Calculations on Cl6GaMgTl (space group P312) with r²SCAN+SOC yield a computed band gap of 3.56 eV.
With PBEsol, we obtain for Ag6O6Te (space group R-3) a volume of 14.1 Å³ per atom.
With HSE06, we obtain for PbTi2Zn (space group P4/mmm) a density of states within about 0.2 eV of the Fermi level of 0.472 states/eV per atom, a mean Fermi velocity of 5.527 10⁵ m/s, a shear modulus (Hill average) of 67.38 GPa, a Young's modulus (Hill average) of 167.5 GPa, an elastic constant C11 of 170.7 GPa and an elastic constant C12 of 80.66 GPa.
With r2SCAN, we obtain for CuNiO2 (space group C2/m) (under biaxial strain of -1% in the (001) plane) (remark: doubtful) a largest spin moment on one atom of 1.548 μB, an energy relative to the unstrained cell of 1.787 meV/atom and a mean in-plane stress, positive in tension of -3.035 GPa.
Calculations on OS7Si4 (space group P1) (with the lattice vectors of Ge4S7O) with r2SCAN yield a computed smallest direct gap of 3.283 eV.
Calculations on Ba2MgTeO6 (space group Fm-3m) with OFR2 yield a mean electron mass of 0.35 electron masses.
Calculations on AsLaPd (space group F-43m) with HSE06 yield a computed smallest direct gap of 1.465 eV and a hole mass (harmonic mean over directions) of 0.174 m_e.
With PBEsol, we obtain for Br2Li5N (space group Immm) (remark: without LO-TO splitting) a top optical phonon of 661 cm⁻¹.
Calculations on Ti2MoAl (space group Fm-3m) with EAM (force field) yield a volume of 17.5 Å³ per atom.
With r²SCAN+D3(BJ)-ATM, we obtain for SnSiGe4N8 (space group Pm) a mean electronic relative permittivity of 4.876 and a long-wavelength refractive index (mean over directions) of 2.208.
Calculations on CuIn (space group C2/m) with r2SCAN yield a volume of 17.7 Å³ per atom.
Calculations on AlNiP (space group F-43m) with PET-OMat-S (machine-learned potential) (remark: without LO-TO splitting) yield a top optical phonon of 305 cm⁻¹.
Calculations on Mg2Pb3S5 (space group R-3m) (-2% strain applied along the [1-100] axis) with PBEsol (remark: without LO-TO splitting) yield a top optical phonon of 322 cm⁻¹.
With PBEsol, we obtain for CsLi2RbS2 (space group P4mm) a mean electron mass of 0.32 electron masses.
With WC, we obtain for CHfRuW (space group P-6m2) a computed band gap of 0.00 eV.
With PET-OMAD-S (machine-learned potential), we obtain for Sr2AuSb (space group Fm-3m) (remark: without LO-TO splitting) a top optical phonon of 121 cm⁻¹.